compound; theory; result
Pt on 2-plane ZnS on GaP(110); LDA; "electron barrier height 1.61 eV; log10 of the gap-state density at midgap 13.38 per eV and cm²; work of separation 1.40 J/m²; Fermi-level pinning factor S 0.27"
Al/3-layer GaP/Si(110) heterostructure; r2SCAN; electron barrier height 0.833 eV
Au/H/1-layer Si/GaP(110); LDA; "electron barrier height 2.04 eV; log10 of the gap-state density at midgap 13.68 per eV and cm²; Fermi-level pinning factor S 0.39"
La-first Y3Si5/Si interface with 3/3 Sn in plane 1 and a doping concentration of 3 × 10²⁰ cm⁻³; PBEsol interface lineup with HSE06 bulk band edges including spin-orbit coupling; electron barrier height 0.406 eV
Zn on P on 2-plane ZnS on GaP(110); r2SCAN; electron barrier height 1.71 eV
contact with 3 atomic layers of AlP sandwiched between Pt and GaAs(110); LDA; "electron barrier height 1.22 eV; log10 of the gap-state density at midgap 13.05 per eV and cm²; work of separation 2.23 J/m²"
Ti on 2-plane BeTe on GaAs(110); PBE; "electron barrier height 1.07 eV; work of separation 0.641 J/m²"
contact with 3 atomic layers of MgSe sandwiched between La and InP(110); LDA; "electron barrier height 0.352 eV; work of separation 1.18 J/m²"